First-principles data

Sr6Ag3Zn in P21/m, #11
functional: r²SCAN
Sr-4d N(E_F) per eV per Sr atom: 0.77
Ag-4d N(E_F) per eV per Ag atom: 0.024
Zn-3d N(E_F) per eV per Zn atom: 0.005

PdCu4Au in F-43m, #216
functional: r²SCAN
Pd-4d N(E_F) per eV per Pd atom: 0.47
Cu-3d N(E_F) per eV per Cu atom: 0.13
Au-5d N(E_F) per eV per Au atom: 0.16

La2Ir3Al9 in Cmcm, #63
functional: r²SCAN
La-5d N(E_F) per eV per La atom: 0.66
La-4f N(E_F) per eV per La atom: 0.069
Ir-5d N(E_F) per eV per Ir atom: 0.30
Al-3p N(E_F) per eV per Al atom: 0.24

Nb3Ir5 in Cmmm
functional: r²SCAN
Nb-4d N(E_F) per eV per Nb atom: 0.79
Ir-5d N(E_F) per eV per Ir atom: 0.42

RuPdAl2 in P4/mmm, #123
functional: r²SCAN
Ru-4d N(E_F) per eV per Ru atom: 0.20
Pd-4d N(E_F) per eV per Pd atom: 0.15
Al-3p N(E_F) per eV per Al atom: 0.15

V2MoAl in P4/mmm, #123
functional: r²SCAN
V-3d N(E_F) per eV per V atom: 1.02
Mo-4d N(E_F) per eV per Mo atom: 0.41
Al-3p N(E_F) per eV per Al atom: 0.085

Ca3Mg3Ga8 in Immm, #71
functional: r²SCAN
Ca-3d N(E_F) per eV per Ca atom: 0.28
Ga-4s N(E_F) per eV per Ga atom: 0.048
Ga-4p N(E_F) per eV per Ga atom: 0.28

Pd3Sn2Te2 in P21/c
functional: r²SCAN
Pd-4d N(E_F) per eV per Pd atom: 0.24
Sn-5s N(E_F) per eV per Sn atom: 0.094
Sn-5p N(E_F) per eV per Sn atom: 0.28
Te-5s N(E_F) per eV per Te atom: 0.047
Te-5p N(E_F) per eV per Te atom: 0.41